crystal & theory & result \\
\hline
HfO2: polar orthorhombic HfO2 with 1 Al, 1 La and 1 O added, and 2 Hf removed, in charge state −2, structure de2065 & our DFT code (PBEsol) & energy relative to the starting structure -0.51 eV \\
Al-doped GeSi (39% Si, [Al] = 10^19.9 cm⁻³) grown at 900 °C & VASP (PBEsol with hybrid band edges) & log₁₀(p/cm⁻³) 19.90; log₁₀ solid solubility (cm⁻³) 20.00; thermodynamic supersaturation -0.0519 eV \\